HSE gives an In–O defect pair (In_Ga–O_i) in beta-Ga2O3 (most favourable atomic arrangement for each defect charge) (remark: the pair may not be bound; the supercell may bias an open shell's anisotropy; not checked against measurements) a lowest principal value of the force dipole tensor at defect charge q = +1, Fermi level at the top of the valence band (positive when it dilates the crystal) of 16.1 eV, a middle principal elastic dipole moment at charge +1, Fermi level at VBM (sign convention: positive expands the crystal) of 20.3 eV and a highest principal component of the elastic dipole tensor, P_max (charge state +1, Fermi level at the valence band maximum, positive for expansion of the host) of 21.0 eV.
TASK on r2SCAN geometries predicts that Si-doped diamond (Fd-3m) with [Si] = 2.8×10²¹ cm⁻³ (1.56 at.% on C sites) (periodic neutral impurities, r2SCAN lattice of the undoped host, spin-orbit coupling neglected) (remark: not checked against measurements) has a free-carrier-to-dopant ratio n_free/N_dop (carriers in host bands) of 0.00.
r²SCAN predicts that an O atom (bonded to 3 Ga; 2.71 Å from the defect) at an O vacancy holding two H (charge 0; as two H on metals; the missing O was bonded to 2 Ga and 1 Zn; nearest metals Ga at 1.7 Å, Ga at 1.9 Å, Zn at 2.0 Å, Zn at 3.0 Å and Ga at 3.1 Å) in amorphous gallium-zinc oxide (2:1 Ga:Zn) (remark: not checked against measurements; a learned potential made the glass; with the core hole its sign may differ) has an O 1s XPS binding energy shift (initial-state approximation) referenced to the mean of all O sites in the defect-free film of 0.06 eV and an initial-state oxygen 1s core-electron binding energy minus that of the same atom without the defect of -0.03 eV.
rev-vdW-DF2 on r2SCAN+rVV10 geometries predicts that a single Cr adatom on suspended single-layer 1H-MoS2 containing one S vacancy in its upper face, at 2% biaxial tension (remark: not checked against measurements; the top is a crossing of two electronic states; assumes that the spin changes freely) has a through-layer migration barrier for an atom landing on the upper face, relative to its landing site of 2.93 eV and a bottom-to-top penetration barrier (Eb) from the as-landed adsorbed state of 1.89 eV.
r2SCAN+rVV10 gives Zn0.67Mg0.33O (wurtzite), Ga content 4.17% of cation sites, compensating cation vacancies 2.08% of cation sites (zero external stress, random alloy modelled by one Zn29Mg16Ga2O48 SQS) (remark: not checked against measurements) a longitudinal acoustic velocity along c (open circuit) of 6.65 km s⁻¹.
rev-vdW-DF2 gives an ordered monolayer of the phosphonic acid C6H7O3P (R-PO(OH)2 → RPO3H* + ½ H2, R = phenyl) on clean W(110) single-crystal surface (4.04 molecules per square nanometre, with 2 in the computational cell) (remark: this kind of calculation missed its lab check; a ring has leant over, and binds through its carbons; a proton has passed between the heads, so the equation gives their average form) an adlayer thickness from the outermost atom of the uncoated surface to that of the adsorbates, disregarding hydrogen of 5.4 angstrom.
DD-PBE0 on HSE06 geometries gives Y on Zr's site next to Y on Zr's site in ZrSiO4 (I41/amd) (charge -1, spin 1/2, about Cs symmetry, nucleus: Y with 8 O at 2.17 to 2.39 Å, part of the defect, 2.34 Å from the atom with the most spin) (remark: the isotropic part lacks core polarization) a ⁸⁹Y isotropic hyperfine coupling constant of 3.63 MHz and an A_dip(⁸⁹Y) (A∥ = A_iso + 2A_dip) of 0.14 MHz.
harmonic transition-state theory on RPBE//rev-vdW-DF2 predicts that the reaction Si2H6* → SiH3SiH2* + H* on Ir(211) precovered with 1.6 hfac per nm² (1.82 nm² cell, hfac: hexafluoroacetylacetonate) (remark: it may split as it lands; the reactant is unbound in this method, so this means little) has a 200 °C forward rate constant, log10(k/s⁻¹) of 1.4, a 300 °C forward rate constant, log10(k/s⁻¹) of 3.0 and a 400 °C forward rate constant, log10(k/s⁻¹) of 4.2.